[HSE06 ΔSCF on r²SCAN geometries] wurtzite ZnO in P63mc, Li on Zn's site next to Si on Zn's site, charge +1, atom: Li with 4 O at 1.92 to 2.22 Å, part of the defect (remark: such values missed their lab check, which had only other elements): ΔEB(Li 1s) relative to Li_Zn (q = -1) = 1.17 eV
[PBEsol ΔSCF on r²SCAN geometries] bixbyite In2O3 in #206, Li_In defect, charge 0, on the In site with 6 O at 2.13 to 2.23 Å, atom: Li with 6 O at 2.10 to 2.24 Å, part of the defect (remark: such values missed their lab check, which had only other elements): ΔEB(Li 1s) relative to Li_In (q = -2) = 0.51 eV